GeLaZn (space group P-6m2) by OFR2 => V/N 22.5 Å3/atom
Al3CuNiRu (space group P4mm) by MACE-MPA-0 (machine-learned potential) => lowest optical phonon frequency at Γ (imaginary shown as negative) 112.3 cm⁻¹